At the r2SCAN level, Ga$_{3}$AlPAs$_{2}$Sb (P1, No. 1) shows a volume of 23.6 Å³ per atom. According to PBEsol, Ba3TiSe5 (I4/mcm) (on the lattice of Ba3SiSe5) has a lowest optical phonon at the zone centre (negative if imaginary) of 42.80 cm⁻¹. According to r2SCAN, Fe3Ge (Pm-3m) (-1% uniaxial strain along [111]) (remark: without LO-TO splitting) has a top optical phonon of 302 cm⁻¹. At the PET-OMAD-S (machine-learned potential) level, silicon carbide (P3m1, No. 156) ((11-20) biaxial strain, ε = -1.5%) shows an energy relative to the unstrained cell of 7.811 meV/atom and a mean in-plane stress, positive in tension of -8.230 GPa. According to PET-OMAD-S+D3(BJ) (machine-learned potential), Ga$_{2}$CuAgSe$_{4}$ (I-4, No. 82) (external pressure of 4 GPa) (remark: without LO-TO splitting) has a top optical phonon of 280 cm⁻¹. At the r²SCAN+D3(BJ) level, TiClI$_{3}$ (P6$_{3}$mc, No. 186) (external pressure of 1.5 GPa) shows a volume of 36.3 Å³ per atom. According to PET-OMat-S (machine-learned potential), Tl$_{2}$BaSe$_{4}$ (Cccm, No. 66) has an energy of formation of -0.74 eV per atom. According to optB86b-vdW, Ru$_{5}$NiNb$_{4}$Ti$_{2}$ (I4/mmm, No. 139) (remark: doubtful: it includes the strain energy of another functional's geometry) has an energy of mixing from TiNb2Ru3 and TiNb2Ni3 in the P4/mmm structure of -9.424 meV/atom. At the r2SCAN level, CaCo2O6 (P-31m) (+2.25% uniaxial strain along [11-20], other dimensions held) (remark: doubtful: the cells may differ in a second way, such as a distortion that only some of them made, so their differences needn't come from the stated change) shows a density of states within about 0.2 eV of the Fermi level of 0.468 states/eV per atom and an energy relative to the unstrained cell of 3.131 meV/atom. At the PBEsol level, Ti2WC2Si (P3m1) shows a volume of 11.7 Å³ per atom. At the HSE06 level, AlPd$_{2}$Mg$_{2}$ (C2/m, No. 12) shows a calculated band gap of 0.00 eV. At the HSE06 level, HgCd$_{2}$Be$_{2}$S$_{5}$ (R3m, No. 160) shows a calculated band gap of 1.72 eV. According to r2SCAN, cubic aluminum nitride (F-43m, No. 216) has a lattice constant a of 4.367 Å, a density of 3.269 g/cm³, a mean distance to the nearest neighbour of 1.891 Å, a shortest distance from N to its first shell of neighbours of 1.891 Å and a longest distance from N to its first shell of neighbours of 1.891 Å. In experiments on it, a = 4.38 Å (zincblende). In experiments on AlN (wurtzite, P63mc), the density is 3.3 g/cm³ (298 K). According to HSE06, ordered Sr0.5Ca0.5C2N2S2 (C2) has a lowest optical phonon at the zone centre (negative if imaginary) of 58.18 cm⁻¹. At the HSE06 level, BiPb$_{2}$Sr (P4/mmm, No. 123) (under biaxial strain of +1.6% in the (110) plane, other dimensions fixed) (remark: without LO-TO splitting) shows a top optical phonon of 122 cm⁻¹. At the HSE03 level, CuRhYMg (F-43m, No. 216) shows a calculated band gap of 0.00 eV. At the HSE06 level, Cr2GaC (R3m) shows a lowest optical phonon at the zone centre (negative if imaginary) of 134.3 cm⁻¹. According to PBEsol, CuPdMg$_{4}$ (I422, No. 97) has a lowest optical phonon at the zone centre (negative if imaginary) of 127.6 cm⁻¹. At the r2SCAN level, Au$_{2}$Ge$_{2}$BiSb (Pm, No. 6) (remark: without LO-TO splitting) shows a top optical phonon of 150 cm⁻¹. According to r2SCAN, CuPdBa$_{2}$P$_{2}$ (Amm2, No. 38) (remark: doubtful) has a density of states within about 0.4 eV of the Fermi level of 0.286 states/eV per atom. At the LDA level, In$_{4}$BP$_{5}$ (R3m, No. 160) shows a calculated band gap of 0.00 eV. At the HSE06 level, Ga$_{5}$P$_{4}$Sb (Cm, No. 8) shows a calculated band gap of 1.50 eV. According to HSE06, ordered CdS0.25Se0.25Te0.5 (P3m1) has a calculated band gap of 0.97 eV. According to r²SCAN+D3(BJ), VZrHf$_{2}$N$_{4}$ (Pmmm, No. 47) has a volume of 11.2 Å³ per atom. According to HSE06, tetragonal lanthanum vanadate (I4$_{1}$/amd, No. 141) (+3% uniaxial deformation along [001]) has a calculated smallest direct gap of 4.502 eV. At the HSE06 level, IrCoGe$_{2}$ (Pmn2$_{1}$, No. 31) (+1% uniaxial deformation along [010]) (remark: doubtful: it relaxed to a cell whose proportions differ from the given one's by over 8%) shows a calculated band gap of 0.00 eV. According to r2SCAN, ZnNi$_{2}$Sb (Fm-3m, No. 225) (remark: without LO-TO splitting) has a top optical phonon of 178 cm⁻¹. According to r²SCAN+rVV10, Rb2PbZnF6 (Fm-3m) has a hole mass (harmonic mean over directions) of 0.849 m_e. According to DD-RSH-CAM, CaSrCs$_{2}$I$_{6}$ (Fm-3m, No. 225) has a calculated smallest direct gap of 5.871 eV. At the r2SCAN level, Al$_{3}$AsSb$_{2}$ (Pmm2, No. 25) (in the Ga$_{3}$AsSb$_{2}$ lattice) shows a calculated smallest direct gap of 1.010 eV. At the PBEsol level, Al$_{2}$SrTe$_{4}$ (Cccm, No. 66) shows a transverse speed of sound in a polycrystal of 1.873 km/s and an elastic Debye temperature of 194.5 K. According to r2SCAN, GaCu$_{2}$Ni$_{3}$ (P2/m, No. 10) has a volume of 11.2 Å³ per atom.